Calculated properties

Crystal & System & Method & Remark & Result \\
\hline
gaseous SbH(tBu)2 & name: bis(tert-butyl)hydridoantimony & r2SCAN-D4//ωB97X-D3(BJ) & not checked against measurements & ionization energy without geometry relaxation 7.82 eV; ionization energy (adiabatic) 7.37 eV \\
gaseous TeCl(OSiMe3) & name: chloro(trimethylsiloxo)tellurium & PBE0-D3(BJ)//ωB97X-D3(BJ) & not checked against measurements & ionization energy without geometry relaxation 8.14 eV; ionization energy (adiabatic) 7.83 eV; vertical EA 0.51 eV; adiabatic electron affinity E$_{ea}$ 2.16 eV; vertical detachment energy of the anion 3.36 eV \\
gaseous Se(NH2)(NHtBu) & name: amido(tert-butylamido)selenium & ωB97M-V//ωB97X-D3(BJ) & not checked against measurements & ionization energy without geometry relaxation 8.45 eV \\
gaseous BCl2(NiPr2) & name: dichloro(diisopropylamino)borane & PBE0-D3(BJ)//ωB97X-D3(BJ) & - & ionization energy without geometry relaxation 8.97 eV \\